First-principles data

At the DFT (r2SCAN) level, the (01-18) surface of Mg<sub>4</sub>PdAu<sub>3</sub> [R-3m] (top layer Mg<sub>4</sub>PdAu<sub>3</sub>, then Mg<sub>4</sub>PdAu<sub>3</sub>) shows a shift of the outer Au atoms toward the vacuum, relative to the slab midplane of -0.09 Å, a shift of the outer Mg atoms toward the vacuum, relative to the slab midplane of 0.06 Å and a shift of the outer Pd atoms toward the vacuum, relative to the slab midplane of -0.21 Å.